DFT results

formula  system  functional  remark  result
second transition state in the aqueous oxidation of the Si-Sn bond of SiF3-SnH3 (a cluster model of SiGeSn) by peracetic acid  3 further explicit waters, etchant at 1 mol/L, multistep oxidation; at this point: Sn-O forms, Si-Sn breaks, O-O breaks and 2 H transfers  ωB97M-V/SMD//B3LYP-D4  -  Wiberg bond index of the Si–Sn bond to the leaving group 0.71; intrinsic atomic orbital partial charge on the central silicon atom 1.68 e; partial charge on the leaving tin from intrinsic atomic orbital analysis 0.42 e
clean Cu(111)  ordered monolayer of the carboxylic acid C13H26O2 (R-COOH → RCOO* + ½ H2, R = dodecyl), 3.64 × 10¹⁴ molecules/cm², 1 per cell  optB88-vdW on rev-vdW-DF2 geometries  this kind of calculation missed its lab check; such changes were mostly too negative; noisy by about 0.05 eV  work function shift relative to the uncoated surface -0.90 eV